Simulation summary

| Formula | Symmetry | Method | Remark | Result |
|---|---|---|---|---|
| Cl2PtTe | P2_1/m | HSE06 | - | computed direct band gap 2.33 eV; computed E_gap with SO coupling 2.12 eV; computed lowest direct bandgap including spin-orbit interaction 2.30 eV |
| CrPSe3 | P-1 | HSE06 | - | computed direct band gap 0.85 eV |
| LiVS2 | P-3m1 | HSE06 | - | computed direct band gap 1.51 eV |
| Ba3Sb3Sr2 | P6_3/mcm | HSE06 | - | computed direct band gap 0.53 eV; computed E_gap with SO coupling 0.48 eV |
| O8RbSe2Tb | P-3 | HSE06 | 4f levels left out | computed direct band gap 6.15 eV |
| PbIn2UBr8 | P-1 | HSE06 | - | computed direct band gap 2.13 eV |
| KSn2VBr8 | P-1 | HSE06 | - | computed direct band gap 2.22 eV; computed E_gap with SO coupling 2.20 eV |
| AgBr5Pb2 | C2/c | HSE06 | - | computed direct band gap 3.01 eV; computed E_gap with SO coupling 2.41 eV; computed lowest direct bandgap including spin-orbit interaction 2.44 eV |
| Cl6NaRb2Tl3 | C2/m | HSE06 | - | computed direct band gap 4.50 eV; computed E_gap with SO coupling 4.31 eV; computed lowest direct bandgap including spin-orbit interaction 4.33 eV |
| CrO6RuSr2 | C2/m | HSE06 | - | computed direct band gap 2.10 eV |
| KCdMnCl5 | C2/c | HSE06 | - | computed direct band gap 4.59 eV |
| CaGeO5Sn | C2/c | HSE06 | - | computed direct band gap 4.54 eV; computed E_gap with SO coupling 4.53 eV; computed lowest direct bandgap including spin-orbit interaction 4.54 eV |
| Cd2PbSb2 | P-3m1 | HSE06 | - | computed direct band gap 0.61 eV; computed E_gap with SO coupling 0.14 eV; computed lowest direct bandgap including spin-orbit interaction 0.24 eV |
| Fe2NiO24P6V3 | P1 | r2SCAN+U | - | computed direct band gap 0.68 eV |
| La2N3OTa | Immm | HSE06 | - | computed direct band gap 1.26 eV; computed E_gap with SO coupling 1.21 eV; computed lowest direct bandgap including spin-orbit interaction 1.21 eV |
| Cs3Te6U2Y | C2/m | HSE06 | - | computed direct band gap 1.24 eV |
| distorted antiperovskite AsCa3N | - | GW (G0W0@r2SCAN) | - | computed direct band gap 2.12 eV; renormalisation factor Z at the valence-band maximum 0.75; CBM quasiparticle weight Z 0.78; computed E_gap with SO coupling 2.09 eV; computed lowest direct bandgap including spin-orbit interaction 2.09 eV |
| Li5PaS5 | C2/m | r2SCAN | - | computed direct band gap 2.13 eV; computed E_gap with SO coupling 1.92 eV |
| PS4Sb | P2_1/m | HSE06 | - | computed direct band gap 2.20 eV; computed E_gap with SO coupling 1.97 eV; computed lowest direct bandgap including spin-orbit interaction 2.11 eV |
| FNNa | P2_1/c | HSE06 | - | computed direct band gap 6.30 eV; computed E_gap with SO coupling 6.30 eV |
| Al2Br8Ti | C2/c | HSE06 | - | computed direct band gap 3.03 eV |
| C19H24N4O3 | P1 | r2SCAN+rVV10 | - | computed direct band gap 3.14 eV |
| orthorhombic perovskite GaHoO3 | - | HSE06 | 4f levels left out | computed direct band gap 5.81 eV |
| At3Cs2K | P-3m1 | HSE06 | - | computed direct band gap 4.02 eV; computed E_gap with SO coupling 3.12 eV; computed lowest direct bandgap including spin-orbit interaction 3.12 eV |